Crystal  System  Theory  Remark  Average chain tilt angle with respect to the surface normal [°]
hydroxylated α-Al₂O₃(0001) (15.3 bridging OH/nm²)  ordered monolayer of the aminosilane C10H16F9NSi (O-H* + R-SiMe2(NMe2) → O-SiMe2R* + HNMe2, R = 1H,1H,2H,2H-perfluorohexyl), surface density 3.41 molecules per nm², 2 in each cell  rev-vdW-DF2  this kind of calculation missed its lab check; such tilts were far too large  15
bare rutile SnO2(110)  ordered monolayer of the thiol C11H24S (R-SH → RS* + H*, R = undecyl, H* on a surface anion), 4.66 molecules per nm², 2 per cell  rev-vdW-DF2  this kind of calculation missed its lab check; sensitive to the slab's thickness; such tilts were far too large  36
pristine Ag(111)  ordered monolayer of the thiol C11H25NS (R-SH → RS* + ½ H2, R = 11-aminoundecyl), surface density 5.56 molecules per nm², 2 in each cell  rev-vdW-DF2  this kind of calculation missed its lab check; without the metal adatoms that real thiolates bind; such tilts were far too large  15.5
pristine Nb(110)  ordered monolayer of the phosphonic acid C4H11O3P (R-PO(OH)2 → RPO3H* + ½ H2, R = butyl), surface density 3.72 molecules per nm², 2 in each cell  rev-vdW-DF2  this kind of calculation missed its lab check; such tilts were far too large  46
pristine Cu(110)  ordered monolayer of the carboxylic acid C13H26O2 (R-COOH → RCOO* + ½ H2, R = dodecyl), surface density 4.46 molecules per nm², 2 in each cell  rev-vdW-DF2  this kind of calculation missed its lab check; such tilts were far too large  38